Calculated properties

We ran r2SCAN+D3(BJ) on germanium disulfide (GeS₂) [#205] and found that its formation energy is -0.04 eV/atom. Experimentally, GeS2 (phase not stated) has a formation enthalpy of -0.4332 eV/atom (298 K). When C6H4F4Br2N2 [P-1] is calculated with r2SCAN+rVV10 (remark: doubtful: it includes the strain energy of another functional's geometry), the formation energy is -0.52 eV/atom. We ran PBEsol+D3 on Cs4AuH3 [Fmmm] (Fmmm order) (remark: doubtful: it includes the strain energy of another functional's geometry) and found that its formation energy is -0.23 eV/atom. We ran SCAN on Sn₃GeSi₂ [#21] and found that its formation energy is 0.15 eV/atom. We ran DFT (PBEsol) on Ba2Y2O4IBr [P4mm] and found that its formation energy is -2.86 eV/atom. We ran vdW-DF-cx on MnIrO4 [P21] (remark: doubtful: it includes the strain energy of another functional's geometry) and found that its formation energy is -1.22 eV/atom. When ScPt2Zn [P4/mmm] is calculated with DFT (PBEsol), the formation energy is -0.95 eV/atom. We ran hybrid DFT (HSE06) on LiRb₂I₃Br₆ [#12] and found that its formation energy is -0.96 eV/atom.